Calculated properties

An O atom (bonded to 4 Zn; 2.61 Å from the defect) at an O vacancy holding one H (charge -1; as H on metal; the missing O was bonded to 2 In and 1 Ga; nearest metals Zn at 1.7 Å, In at 2.0 Å, In at 2.5 Å, Zn at 3.0 Å and Ga at 3.5 Å) in amorphous InGaZnO4 quenched at 270 K/ps was studied in HSE06 on r²SCAN geometries (remark: such values missed their lab check; a learned potential made the glass; it may ionize in a larger cell; metals trap two of the electrons, and in HSE06 such forms are almost never as stable as charge +1), where its NQCC C_Q for ¹⁷O equals -2.71 MHz.